DFT results

At the PBEsol on HSE06 geometries level, the Mn–vacancy complex (Mn_Ga–V_Ga) in α-gallium(III) nitride (charge +1, spin 2, about C1 symmetry, nucleus: Ga with 4 N at 1.93 to 1.94 Å, 4.53 Å from the atom with the most spin) (remark: a state with opposed spins is lower; the ground state is unsure) shows a ⁶⁹Ga quadrupole coupling constant of 7.70 MHz and a spin-up minus spin-down electron count in the atom's Voronoi cell of 0.001 electrons.
At the r2SCAN on HSE06 geometries level, the Si–Ti complex (Si_Ga–Ti_Ga) in beta-gallium(III) oxide (charge +1, spin 1/2, on the Ga site with 4 O at a mean 1.84 Å and the Ga site with 6 O at a mean 2.00 Å, about Cs symmetry, nucleus: Ga with 6 O at 1.93 to 2.08 Å, 3.07 Å from the atom with the most spin, mean of 2 alike) shows a ⁶⁹Ga quadrupole coupling constant of -7.03 MHz and a spin-up minus spin-down electron count in the atom's Voronoi cell of 0.011 electrons.